We ran MACE-MPA-0+D3(BJ) (machine-learned potential) on an ultrathin sheet of ZrSnS4 (zirconium tin sulfide) [P2/m, no. 10] (thickness of 2 layers) and found that its cleavage energy is 0.4 J/m2. When the L12 Ni3Fe(111) surface (slab thickness = 6.1 Å) is calculated with BLYP (remark: doubtful: it includes the strain energy of another functional's geometry), the surface energy is 1.7 J/m2.